First-principles data

Q: What does rev-vdW-DF2 give for SiH2Cl adsorbed on Si-terminated TaSi2(10-12) precovered with 7.9 Br per nm² (1.53 nm² cell) (remark: the surface itself rearranges; the layer rearranges into a higher form than its reference, and a lower one may exist; an adsorbed state may be short-lived; the layer has a lower arrangement that the search missed; may include a further rebuilding of the surface)?
A: The net Bader charge on the adsorbate is 0.05 e, the work function change on adsorption is -0.05 eV and the highest harmonic wavenumber of the adsorbate is 2204 cm-1.

Q: What does r²SCAN give for substitutional Sn on the Au site in purple gold (AuAl2) (Fm-3m) (remark: not checked against measurements)?
A: The solution energy (against bulk Sn and bulk Au) is 1.92 eV.

Task: estimate the r2SCAN on r2SCAN+rVV10 geometries result for one Xe atom in GeS2 glass (at one cell's lowest site, centred 3.11 Å from the nearest atom of the undisturbed glass, closest contact Xe to Ge 3.43 Å) (remark: not checked against measurements; a learned potential made the glass).
Answer: solution energy (from the free gas, negative if bound) 0.23 eV

Task: estimate the PBEsol ΔSCF on r2SCAN+rVV10 geometries result for a C atom (in C2H6Ga; bonded to 3 H and Ga; one of 2 alike) of reacted GaMe3 (split into C2H6Ga (on F and O) and CH3 (on Zn)) on fluorinated wurtzite ZnO(10-10), with 11.9 F per nm² (coverage 0.75 per nm²) (remark: its lab check passed, but had no case like this; the surface is metastable, as it has a lower form; other products may be lower).
Answer: core-level C 1s binding energy (from the vacuum level of the adsorbate-free surface, calibrated to one measured line) 289.77 eV

Task: estimate the r2SCAN+rVV10 on r2SCAN geometries result for an extra Co atom in amorphous SiOₓ with x = 1.75 (charge +1, Fermi level at mid-gap, mean over cells' lowest sites) (remark: not checked against measurements; the glass is a bond-switching model).
Answer: solution energy (against bulk Co) 3.09 eV and solution energy (against a free Co atom) -1.80 eV

Q: What does ωB97M-V//r2SCAN+rVV10 give for the reaction B(C2H5)3(g) + H* → B(C2H5)2* + C2H6(g) (exchange with a surface group; the molecule's C atom bonds to the surface group's H atom, and the rest of the molecule stays on the surface) at a surface N atom on H-terminated GaN(000-1) (H on three top atoms in four, 1.05 nm² cell) (remark: not checked against measurements)?
A: The adsorption energy before reaction (negative if bound) is -0.72 eV, the reaction energy (from the separated reactants to the separated products) is -1.05 eV, the reaction energy (from the separated reactants to the adsorbed products, before desorption) is -1.41 eV and the desorption energy of the gaseous product is 0.36 eV.

Task: estimate the ωB97X-D3(BJ) result for SiH3N(CH3)2 + CF3 → SiH3N(CH2)(CH3) + CHF3 (abstraction, gas phase).
Answer: C-H distance (new bond in the second product) 1.10 Å, C-H Mayer bond order (new bond in the second product) 0.99 and Hirshfeld charge on the C in the second product 0.21 e

Task: estimate the r2SCAN+rVV10 result for Pca2₁ Hf0.5Zr0.5O2 with 12.5% Ce on the cation sites ((001) film at -2% biaxial strain, one quasi-random Hf14Zr14Ce4O64 cell, uniform polarization reversal through the tetragonal structure).
Answer: volume per cation site (at the transition state) 33.56 Å³ and calculated band gap (at the transition state) 2.5 eV

Task: estimate the r2SCAN ΔSCF on HSE06 geometries result for a Ge atom (bonded to 3 Ge at 2.48 to 2.50 Å; 0.0 Å from the defect's centre; 0.5 Å into the Ge from the interface) at a Ge dangling bond (backed by three Ge) (charge -1; 0.5 Å into the Ge from the interface) in a stack of GeO2-on-germanium system with (111) substrate orientation (remark: atoms' shifts narrowly missed their lab check; one small model of the interface).
Answer: core-level Ge 2p binding-energy shift (relative to the same atom without the defect) -1.04 eV

Task: estimate the rev-vdW-DF2 result for the dissociation of adsorbed CH3CH2CH2 into adsorbed CH3CHCH2 and H on the Hf/N-terminated HfN(100) surface (remark: this method missed its lab check).
Answer: activation barrier from the adsorbed reactant 0.98 eV

Task: estimate the optB86b-vdW on r2SCAN geometries result for Cd migration by the interstitial mechanism in VN (P-6m2) (remark: not checked against measurements).
Answer: migration barrier (within the (001) plane) 1.61 eV, upper bound on the migration barrier (in all three dimensions) 1.75 eV and solution energy at the highest saddle (against bulk Cd) 17.18 eV

Task: estimate the HSE06//r2SCAN+rVV10 result for a single Ge adatom on bare AlN(10-10) (remark: the same calculation in r2SCAN+rVV10 missed its lab check on barriers; assumes that the spin changes freely along the path).
Answer: hopping diffusion barrier in the easiest direction 0.141 eV and hopping diffusion barrier in the second easiest direction 1.624 eV

Q: What does ωB97M-V/SMD//B3LYP-D4 give for the Si(OH)3-NHSiH3 cluster (model of Si3N4) at the intermediate of aqueous Si-N bond cleavage by the HF2⁻ anion (6 further explicit waters, etchant at 1 mol/L, associative path; at this point: adduct)?
A: The Si-N Wiberg bond order (bond to the leaving group) is 0.41, the intrinsic atomic orbital charge on the central Si is 1.89 e, the intrinsic atomic orbital charge on the leaving N is -0.94 e and the Si-F Wiberg bond order (new bond) is 0.51.

Q: What does optB88-vdW//rev-vdW-DF2 give for the elementary step CH3CH2CH2* → CH3CHCH2* + H* on the Al/Cu-terminated θ-CuAl2(101) surface (remark: the same calculation in rev-vdW-DF2 missed its lab check)?
A: The activation barrier from the adsorbed reactant is 1.26 eV.

Task: estimate the r2SCAN with half a core hole result for an O atom (of a hydroxyl; neighbours In at 2.20 Å (which has 6 O), In at 2.21 Å (5 O); H at 1.002 Å; 1.0 Å from the defect) at interstitial H (charge +1; as a hydroxyl; nearest metals In at 2.4 Å, In at 2.6 Å, Ga at 3.0 Å, In at 3.1 Å and In at 3.3 Å) in a-InGaZnO (In:Ga:Zn = 3:2:1) (remark: such values missed their lab check; a learned potential made the glass).
Answer: shift of the onset of the O K-edge absorption (relative to the same atom without the defect) 1.42 eV and shift of the centroid of the O K-edge absorption (relative to the same atom without the defect) 1.94 eV

Task: estimate the G0W0@ωB97X-D3(BJ)//ωB97X-D3(BJ) result for gaseous BBr3(SMe2) (name: tribromo(dimethyl sulfide)boron).
Answer: binding energy of occupied level 1 (counted from the highest, with levels of like energy grouped) 9.6 eV, binding energy of occupied level 2 (counted from the highest, with levels of like energy grouped) 10.0 eV, binding energy of occupied level 3 (counted from the highest, with levels of like energy grouped) 10.2 eV, binding energy of occupied level 4 (counted from the highest, with levels of like energy grouped) 10.6 eV, binding energy of occupied level 5 (counted from the highest, with levels of like energy grouped) 11.7 eV and binding energy of occupied level 6 (counted from the highest, with levels of like energy grouped) 12.8 eV

Task: estimate the DLPNO-CCSD(T)/CBS//B3LYP-D4 plus ωB97M-V/SMD solvation result for the aqueous cleavage of the Si-N bond of SiF3-N(CH3)SiH3 (a cluster model of SiCN) by HF (3 further explicit waters, etchant at 1 mol/L, associative path) (remark: this method missed its lab check).
Answer: Gibbs energy of the fourth transition state relative to the separated reactants (Si-N breaks and H transfer, 25 °C) 5.8 kJ/mol and Gibbs energy of the product complex relative to the separated reactants (25 °C) -75.9 kJ/mol

Q: What does RPBE//rev-vdW-DF2 give for the reaction Zr(CH3)2Cp2(g) + 3 SiH2I2(g) → ZrSi2(s) + CpH(g) + SiI4(g) + 7/2 C2H4(g) + 2 HI(g) (remark: this method missed its lab check, putting depositions too far uphill)?
A: The electronic reaction energy is 1.85 eV, the reaction free energy with each gas at 1 bar (200 °C) is -0.31 eV, the reaction free energy with each gas at 1 bar (300 °C) is -0.77 eV and the reaction free energy with each gas at 1 bar (400 °C) is -1.22 eV.

Task: estimate the TASK result for a regular Si-Si bond with added H and F near the interface of SiO2 on Si(001) (model 3) (1.6 Å into the Si from interface 1) (remark: one site in one model; shallow levels aren't counted; its depth differs with its charge).
Answer: stable charge across the gap of Si 0.00 e

Q: What does r2SCAN+rVV10 give for the reaction Al-O-H* + LaCp3 → Al-O-La(C5H5)2* + CpH (next cycle's ligand exchange; following O-H* + AlMe3 → O-AlMe2* + CH4 and then O-AlMe2* + H2O → O-AlMe(OH)* + CH4 and then O-AlMe(OH)* + H2O → O-Al(OH)2* + CH4; the grafted Al is bonded to one O and one OH of the surface) on hydroxylated α-cristobalite SiO2(101) (single silanols, 4.9 OH/nm²) (1.63 nm² cell) (remark: the reference surface relaxed to a lower form; the starting fragment isn't quite the equation's)?
A: The highest occupied level of the slab (after the step, with any gaseous product gone, relative to vacuum) is -5.78 eV, the lowest unoccupied level of the slab (after the step, with any gaseous product gone, relative to vacuum) is -1.96 eV and the change in the cell's outward dipole (after the step, with any gaseous product gone, from the surface before the step) is 0.51 e Å.

Task: estimate the r²SCAN result for a Ga atom (bonded to 4 O; 1.98 Å from the defect) at an O vacancy (charge +2; the missing O was bonded to 2 Ga and 1 Zn; nearest metals Ga at 1.7 Å, Ga at 2.0 Å, Zn at 2.3 Å, Ga at 2.6 Å and Ga at 2.7 Å) in non-crystalline Ga-Zn oxide of metal composition Ga:Zn = 1:1 (remark: such values missed their lab check; a learned potential made the glass).
Answer: quadrupole coupling C_Q of ⁷¹Ga 26.5 MHz and field-gradient asymmetry η 0.77

Task: estimate the HSE06+D3(BJ)//r2SCAN+rVV10 result for Re_2 cluster supported on a MoTe2 monolayer (unreacted with the surface) (remark: the same calculation in r2SCAN+rVV10 missed its lab check; rests on an intact structure that is metastable against reacting with the surface).
Answer: energy of the heaped or upright form less the flat-lying form -0.64 eV

Q: What does GGA-PBEsol give for the Zn impurity in the Σ = 7 (0001) twist grain boundary of hcp ruthenium (0.75 solute atoms per nm²) (remark: the same calculation in r2SCAN missed its lab check)?
A: The segregation energy from its most stable site in bulk Ru (negative if bound) (most stable site) is -0.66 eV.

Q: What does ωB97X-D3(BJ) give for gaseous BPhCl2⁻ (doublet, anion of: dichloro(phenyl)borane)?
A: The zero-point energy is 2.603 eV.